Calculated properties

| compound | case | theory | remark | result |
|---|---|---|---|---|
| bare Rh(111) | C atom (bonded to 2 O and C, and to Rh of the surface) of intact adsorbed CF3COOH, coverage 1.01 per nm² | r2SCAN ΔSCF on r2SCAN+rVV10 geometries | not checked against measurements | core-level C 1s binding-energy shift (relative to C bonded to 2 O and C in gaseous CF3COOH, after adding the adsorbate-free surface's work function) -4.92 eV; initial-state part of the C 1s shift (relative to C bonded to 2 O and C in gaseous CF3COOH, after adding the adsorbate-free surface's work function) -0.80 eV; final-state (screening) part of the C 1s shift (relative to C bonded to 2 O and C in gaseous CF3COOH, after adding the adsorbate-free surface's work function) -4.12 eV |
| (110) surface of molybdenum with a 2×1 superstructure of oxygen in threefold hollows at half-monolayer coverage | C atom (in C4H10Ga; bonded to 3 H and C; one of 2 alike) of reacted GaEt3 (split into C4H10Ga (on O) and C2H5 (on Mo)), coverage 0.89 per nm² | r2SCAN ΔSCF on r2SCAN+rVV10 geometries | not checked against measurements; other products may be lower; the hole is probably overscreened in this small cell | core-level C 1s binding-energy shift (relative to C bonded to 3 H and C in gaseous GaEt3, after adding the adsorbate-free surface's work function) -0.32 eV; final-state (screening) part of the C 1s shift (relative to C bonded to 3 H and C in gaseous GaEt3, after adding the adsorbate-free surface's work function) -1.47 eV |
| α-cristobalite SiO2(101) with 4.9 Q³ silanols/nm² | C atom (in CHCl3MoO2; bonded to H and 2 O) of the adsorbed product of the step O-MoCl4* + HCOOH → O-MoCl3(O2CH)* + HCl (earlier: MoCl5 binds at O-H and loses Cl as HCl), coverage 0.61 per nm² | PBEsol ΔSCF on r2SCAN+rVV10 geometries | not checked against measurements; the product may have lower forms; less sure, as electrons probably drifted into a level that the hole pulls down | core-level C 1s binding-energy shift (relative to C bonded to H and 2 O in gaseous HCOOH) -1.01 eV |
| OH-terminated m-HfO2(001) (7.6 bridging OH nm⁻²) | C atom (in C5H7O2; bonded to H and 2 C) of reacted acetylacetone (enol) (split into C5H7O2 (on Hf) and H (on O)), coverage 0.95 per nm² | HSE06 ΔSCF on r2SCAN+rVV10 geometries | not checked against measurements; other products may be lower | core-level C 1s binding-energy shift (relative to C bonded to H and 2 C in gaseous Hacac) -1.07 eV |
| adsorbate-free Ru(0001) | C atom (in CH3; bonded to 3 H, and to 3 Ru of the surface) of the adsorbed product of the step SiMe3* → SiMe2* + Me* (earlier: SiMe3(NMe2) dissociates at its bond to NMe2), coverage 0.99 per nm² | PBEsol ΔSCF on r2SCAN+rVV10 geometries | not checked against measurements; the product may have lower forms | core-level C 1s binding-energy shift (relative to C bonded to 3 H and Si in gaseous SiMe3(NMe2), after adding the adsorbate-free surface's work function) -0.29 eV |
| 4H-SiC | point defect Al_Si, 4H polytype, charge -1, on the Si site with 4 C at 1.89 to 1.90 Å, atom: C with 3 Si at 1.85 Å and 1 Al at 1.97 Å, 2.0 Å from the defect | r2SCAN ΔSCF | such values missed their lab check | core-level C 1s binding-energy shift (relative to the same site in the perfect crystal) -1.07 eV; core-level C 1s binding-energy shift (relative to the mean over C's sites in the perfect crystal) -1.05 eV; initial-state part of the C 1s shift (relative to the same site in the perfect crystal) -1.10 eV; final-state (screening) part of the C 1s shift (relative to the same site in the perfect crystal) 0.03 eV |
| bare NiSi (010) substrate (Pnma axes, b < a, c) | C atom (bonded to 3 H and Ga, and to Ni of the surface) of intact adsorbed GaMe3, coverage 0.89 per nm² | RPBE ΔSCF on r2SCAN+rVV10 geometries | not checked against measurements; the thin slab distorts; the surface is metastable, as it has a lower form; at best metastable, as a reacted form is lower | core-level C 1s binding-energy shift (relative to C bonded to 3 H and Ga in gaseous GaMe3, after adding the adsorbate-free surface's work function) -1.58 eV |
| Ir(111), with a quarter layer of O in fcc hollows (2×2) | C atom (bonded to 2 H, and to 3 Ir of the surface) of intact adsorbed CH2, coverage 0.98 per nm² | PBEsol ΔSCF on r2SCAN+rVV10 geometries | not checked against measurements; partly dissociated, with a bond stretched by over 18%; at best metastable, as a reacted form is lower | core-level C 1s binding-energy shift (relative to C bonded to 4 H in gaseous CH4, after adding the adsorbate-free surface's work function) -0.68 eV |